First-principles data

Task: estimate the r²SCAN result for RuAgNaF6 (P-31c, #163).
Answer: saturation magnetization 0.18 T